We ran r²SCAN on an added oxygen atom in amorphous Ni₅₅W₄₅ (mean of the model structures) (remark: not checked against measurements; the glass itself settled at a site, which makes this unsure; a cell of the glass isn't fully settled; a most stable site has a host atom moved to another place, and a lower one may have been missed; a learned potential made the glass) and found that its zero-point correction to the solution energy at the most stable site (from triplet O2 gas) is 0.03 eV. We ran r²SCAN on an added chlorine atom in amorphous TaC (mean of the model structures) (remark: not checked against measurements; the glass itself settled at a site, which makes this unsure; a cell of the glass isn't fully settled; a most stable site has a host atom moved to another place, and a lower one may have been missed; a site's energy may be too low, if the glass itself settled; a learned potential made the glass) and found that its ΔZPE of the solution energy at the ground-state site, from gas-phase Cl₂ is 0.03 eV.